Computed values

## trigonal GaB2N2Sb (P3m1)
PBE results
calculated bandgap: 0.00 eV